Formula; Symmetry; Method; Shear modulus [GPa]; Young's modulus [GPa]; Poisson ratio; Density [g/cm³]; Hydrostatic bulk modulus [GPa]; Universal anisotropy index
Sr2Zn3Ga4Al; P-4m2, tetragonal; r²SCAN; 40.0; 98.2; 0.23; 5.54; 59.4; 0.41
V4P3; Cmcm; r²SCAN; 110; 269; 0.23; 5.33; 161; 0.21
TaNi2TeSe; Pnma, orthorhombic; r2SCAN+rVV10; 27.1; 69.9; 0.29; 9.08; 40.4; 4.2
Ta3SiC2; P6_3/mmc, hexagonal; r²SCAN; 102; 271; 0.33; 12.9; 265; 1.6
LaNiAuAl5; Imm2, orthorhombic; r²SCAN; 61.7; 154; 0.25; 6.05; 102; 0.12
DyNi10Si2; P4/nmm, tetragonal; r²SCAN; 83.0; 217; 0.31; 8.82; 186; 0.11
MgAu3In; Cm, monoclinic; r²SCAN; 25.1; 69.4; 0.38; 13.2; 93.8; 1.9
Y2P4O13; C222_1, orthorhombic; r²SCAN; 36.3; 94.0; 0.29; 3.23; 75.2; 1.2
RhIr2Ga6; P-3m1, trigonal; r²SCAN; 26.4; 74.8; 0.41; 9.93; 146; 0.48
PdHfF6; R-3; r²SCAN; 17.0; 35.6; 0.05; 5.45; 9.4; 6.6
C24H32CdN4O14S2; P-1, triclinic; r2SCAN+rVV10; 6.8; 18.1; 0.34; 1.76; 13.6; 11
Cu9O2(PO4)4(OH)2; P-1, triclinic; r²SCAN; 47.7; 124; 0.30; 4.50; 98.7; 0.99